First-principles data

Mg1 Pa1 Pt2 in Fm-3m, No. 225
functional: r²SCAN
surface energy of the lowest termination of the easiest face: 1.07 J/m²
work function of the lowest termination of the easiest face: 3.49 eV

Co1 Pd2 Te2 in Ibam, No. 72
functional: r²SCAN
surface energy of the lowest termination of the easiest face: 0.28 J/m²

α-Fe2O3
functional: r2SCAN+rVV10
surface energy of the lowest termination of the easiest face: 1.48 J/m²

As1 Si1 Ta1 in P4/nmm, No. 129
functional: r²SCAN
surface energy of the lowest termination of the easiest face: 0.93 J/m²
work function of the lowest termination of the easiest face: 5.21 eV

rock-salt LaTe in Fm-3m
functional: r2SCAN+rVV10
surface energy of the lowest termination of the easiest face: 0.58 J/m²
work function of the lowest termination of the easiest face: 3.00 eV

Fe3 Ge2 Zr1 in P6/mmm, No. 191
functional: r²SCAN
surface energy of the lowest termination of the easiest face: 1.29 J/m²
work function of the lowest termination of the easiest face: 4.62 eV

Ga16 Rh7 Zr6 in Fm-3m, No. 225
functional: r²SCAN
surface energy of the lowest termination of the easiest face: 1.22 J/m²
work function of the lowest termination of the easiest face: 4.25 eV

In1 Ti2 W1 in P4/mmm, No. 123
functional: r²SCAN
surface energy of the lowest termination of the easiest face: 1.16 J/m²
work function of the lowest termination of the easiest face: 3.92 eV

Ta5 W1 in C2/m, No. 12
functional: GGA-PBEsol
surface energy of the lowest termination of the easiest face: 2.62 J/m²
work function of the lowest termination of the easiest face: 4.89 eV

Al1 C2 Hf1 Ta2 in P63/mmc, No. 194
functional: r²SCAN
surface energy of the lowest termination of the easiest face: 2.20 J/m²
work function of the lowest termination of the easiest face: 4.00 eV

Ge1 Pd1 Sc1 in P-62m, No. 189
functional: r2SCAN+rVV10
surface energy of the lowest termination of the easiest face: 1.62 J/m²

Ga5 La2 Ni3 in Ibam, No. 72
functional: r²SCAN
surface energy of the lowest termination of the easiest face: 1.06 J/m²